{"compound": "C2/m In2Si2O7(110) on a P4/nmm TmOI(001) substrate", "method": "r²SCAN+rVV10 with HSE06 band edges", "remark": "4f levels left out", "VBM of In2Si2O7 relative to TmOI [eV]": -2.21, "CBM of In2Si2O7 relative to TmOI [eV]": -1.45}
{"compound": "Pm-3m LaAlO3(100) on a Pmc21 AlGaN2(100) [wurtzite (11-20)] substrate", "method": "r²SCAN+rVV10 with HSE06 band edges", "VBM of LaAlO3 relative to AlGaN2 [eV]": -1.91, "CBM of LaAlO3 relative to AlGaN2 [eV]": -1.43}
{"compound": "R3c Ag3AsS3(11-20) on a P21/c GeS2(001) substrate", "method": "r²SCAN+rVV10 with HSE06 band edges", "VBM of Ag3AsS3 relative to GeS2 [eV]": 2.29, "CBM of Ag3AsS3 relative to GeS2 [eV]": 0.61}
{"compound": "R-3 TiNb3O6(10-11) on a Fd-3m La2Zr2O7(110) substrate", "method": "r²SCAN+rVV10 with HSE06 band edges", "VBM of TiNb3O6 relative to La2Zr2O7 [eV]": 2.66, "CBM of TiNb3O6 relative to La2Zr2O7 [eV]": -1.54}
{"compound": "I-42d AgInS2(103) on an I-42d AgAlSe2(103) substrate, fit 4", "method": "DFT-HSE06", "remark": "not checked against measurements", "VBM of AgInS2 relative to AgAlSe2 [eV]": -0.09, "CBM of AgInS2 relative to AgAlSe2 [eV]": -0.94}
{"compound": "P-4m2 AlInP2(100) [zincblende (110)] on R-3m CaGa2As2(11-20)", "method": "r²SCAN+rVV10 with HSE06 band edges", "VBM of AlInP2 relative to CaGa2As2 [eV]": -1.77, "CBM of AlInP2 relative to CaGa2As2 [eV]": 0.01}
{"compound": "I-42d MgGeAs2(101) on I-42d CuInSe2(101), fit 2", "method": "DFT-HSE06", "remark": "this method missed its lab check", "VBM of MgGeAs2 relative to CuInSe2 [eV]": 0.39, "CBM of MgGeAs2 relative to CuInSe2 [eV]": 1.18}
{"compound": "Pnma GeS(100) on a Fm-3m LaN(100) substrate", "method": "r²SCAN+rVV10 with HSE06 band edges", "VBM of GeS relative to LaN [eV]": 0.10, "CBM of GeS relative to LaN [eV]": 1.15}
{"compound": "P63/mmc BN(0001) on a P-1 HfZrO4(101) [baddeleyite (-101)] substrate", "method": "r²SCAN+rVV10 with HSE06 band edges", "VBM of BN relative to HfZrO4 [eV]": 1.10, "CBM of BN relative to HfZrO4 [eV]": 1.25}
{"compound": "C2/m Ga2O3(100) on a Fd-3m C(111) substrate", "experimental value": "C on Ga2O3 (β): Schottky barrier for electrons = 1.5 eV (single crystal, (-201) face, graphitic carbon contact, after annealing at 595 K in N2, I-V)", "method": "r²SCAN+rVV10 with HSE06 band edges", "VBM of Ga2O3 relative to C [eV]": -2.30, "CBM of Ga2O3 relative to C [eV]": -3.43}
{"compound": "P-3m1 La2O3(01-11) on Pbca HfO2(010)", "method": "r²SCAN+rVV10 with HSE06 band edges", "VBM of La2O3 relative to HfO2 [eV]": 1.05, "CBM of La2O3 relative to HfO2 [eV]": 0.31}
{"compound": "F-43m InAs(110) on a P2/c InTaO4(110) substrate", "method": "r²SCAN+rVV10 with HSE06 band edges", "VBM of InAs relative to InTaO4 [eV]": 2.87, "CBM of InAs relative to InTaO4 [eV]": -2.20}
{"compound": "Pnma SrGd2O4(001) on a P-4m2 AlInAs2(100) [zincblende (110)] substrate", "method": "r²SCAN+rVV10 with HSE06 band edges", "remark": "4f levels left out", "VBM of SrGd2O4 relative to AlInAs2 [eV]": -2.23, "CBM of SrGd2O4 relative to AlInAs2 [eV]": 1.46}
{"compound": "Pnma SrH2(100) on an I41/a BaWO4(112) substrate", "method": "r²SCAN+rVV10 with HSE06 band edges", "VBM of SrH2 relative to BaWO4 [eV]": 2.96, "CBM of SrH2 relative to BaWO4 [eV]": 0.96}
{"compound": "I-42d MgGeAs2(110) on a P-4m2 AlInP2(112) [zincblende (110)] substrate, fit 2", "method": "r²SCAN+rVV10", "remark": "not checked against measurements", "VBM of MgGeAs2 relative to AlInP2 [eV]": 0.28, "CBM of MgGeAs2 relative to AlInP2 [eV]": -0.31}
{"compound": "C2/c ZrMo2O8(001) on a Pm-3m SrTiO3(110) substrate", "method": "r²SCAN+rVV10 with HSE06 band edges", "VBM of ZrMo2O8 relative to SrTiO3 [eV]": -0.66, "CBM of ZrMo2O8 relative to SrTiO3 [eV]": 0.33}